DFT results

compound & space group & system & method & proportion of the vibrational mode's kinetic energy localised on the beryllium of the defect & squared amplitude of the normalised mass-weighted eigenvector on one N atom at a distance of 1.70 Å from the defect Be & squared amplitude of the normalised mass-weighted eigenvector on one N atom at a distance of 1.67 Å from the defect Be & squared amplitude of the normalised mass-weighted eigenvector on one N atom at a distance of 1.71 Å from the defect Be & fractional contribution to the mode kinetic energy from a Sc atom in the neighbourhood of the defect & fractional contribution to the mode kinetic energy from a N atom in the neighbourhood of the defect \\
\hline
wurtzite GaN & P63mc & beryllium–scandium defect pair (Be(Ga)–Sc(Ga)), charge 0, Cs symmetry, local vibrational mode: the 4th highest of 5, in a phonon gap & r²SCAN & 0.37 & 0.16 & 0.11 & 0.09 & 0.07 & 0.04 \\